Calculated properties

Formula, Space group, System, Functional, Remark, Result, observed
PdPt3Ge2Si2, Pm, -, revPBE, -, density of states within about 0.2 eV of the Fermi energy 0.263 states/eV per atom, -
Pb2HfNbO6, P4/mmm, -2% uniaxial strain along [100], DFT-LDA, -, volume per atom 13.1 Å^3/atom, -
NiIr, Fd-3m, -, MS2, -, net spin moment 0.52 μB per atom, -
Pb2ZrHfO6, P4mm, -, GW (G0W0@PBE), -, calculated minimum direct energy gap 2.678 eV, -
C40 tungsten disilicide, -, -3% biaxial strain in the (0001) plane, HSE06 hybrid DFT, -, calculated minimum direct energy gap 1.149 eV, -
hexagonal diamond (carbon), -, +2% biaxial strain in the (0001) plane, SCC-DFTB (tight binding), -, electron effective mass m* 0.52 mₑ, "unstrained C (diamond, Fd-3m): electron mass = 0.386 m_e (single crystal, conductivity, time-resolved cyclotron resonance)"
rutile PtO2, P42/mnm, -, DFT (PBE), -, density of states within about 0.2 eV of the Fermi energy 0.472 states/eV per atom, -
tetragonal PbTiO3, P4mm, "+1.6% uniaxial strain along [110], other dimensions held", DFT (PBEsol), doubtful, electron effective mass m* 0.82 mₑ, -
Y4As2S3, P-6m2, -, PET-MAD-S 1.6+D3(BJ) (machine-learned potential), -, compression modulus 71 GPa, -
TaVS5, Pm, -, DFT (PBEsol), -, volume per atom 20.0 Å^3/atom, -
HfGeTe4, Cmc21, +1.5% biaxial strain in the (010) plane, PBE+D3(BJ), -, longest Hf bond length in the first coordination shell 3.020 Å; lattice strain Δd/d0 of the (010) planes -1.308 %, -
CoWP, Pnma, +1% biaxial strain in the (001) plane, DFT (PBE), -, longest P bond length in the first coordination shell 2.632 Å; lattice strain Δd/d0 of the (001) planes -0.801 %, -
InAgO, Cmme, -, DFT (PBE), doubtful: it relaxed to a cell whose proportions differ from the given one's by over 8%, formation enthalpy -0.32 eV per atom, -
CdZnSSe, P3m1, -2.4% biaxial strain in the (0001) plane, Stillinger-Weber (force field), -, lowest ω_opt(Γ) (< 0 if imaginary) 89.84 cm^-1, -
L12 PdCu3, -, -2% biaxial strain in the (001) plane, WC+SOC, doubtful, Fermi-surface average of vF 7.025 10⁵ m/s, -
NaScF4 (sodium scandium tetrafluoride), R-3m, -, r2SCAN meta-GGA, -, lattice parameter a 3.721 Å; lattice constant c 18.04 Å; density 3.315 g/cm^3; average nearest-neighbor distance 2.127 Å, -
NaCdSb, P4/nmm, -, DFT (PBEsol), -, lowest ω_opt(Γ) (< 0 if imaginary) 24.57 cm^-1, -
C11b NbSi2, I4/mmm, -, DFT (PBE), -, density 5.569 g/cm^3; average nearest-neighbor distance 2.690 Å; lattice parameter a 3.282 Å; lattice constant c 8.252 Å; mean Nb-site bond distance (CN = 10) 2.712 Å, "NbSi2 (CrSi2 type, P6222): density = 5.65 g/cm³ (from lattice parameters)"
cristobalite-like germanium diselenide, I-42d, -1.6% uniaxial strain along [100], DFT (PBEsol), -, reciprocal of the direction-averaged inverse hole effective mass 0.365 mₑ; energy relative to the unstrained structure 0.378 meV atom⁻¹; uniaxial normal stress (compression negative) -0.224 GPa, -
SiC (silicon carbide), P-6m2, -, HSE06@PBE, -, calculated minimum direct energy gap 3.098 eV, "SiC (3C, F-43m): smallest direct gap = 6.0 eV (298 K)"
TiWO4, Cmmm, "+2.4% biaxial strain in the (001) plane, other dimensions held", CHGNet 0.3.0 (machine-learned potential), doubtful: it relaxed to a cell whose proportions differ from the given one's by over 8%, "energy relative to the unstrained structure 9.677 meV atom⁻¹; average in-plane normal stress (+ tensile, − compressive) 6.197 GPa", -
RuH3, R-3c, at 8 GPa, DFT (PBE), -, net spin moment 0.03 μB per atom, -
rutile HfO2, P42/mnm, +0.8% biaxial strain in the (001) plane, CHGNet 0.3.0 (machine-learned potential), -, "energy relative to the unstrained structure 1.585 meV atom⁻¹; average in-plane normal stress (+ tensile, − compressive) 2.607 GPa", -
B2 SiRu, -, -, PET-OMat-S (machine-learned potential), -, volume per atom 12.7 Å^3/atom, -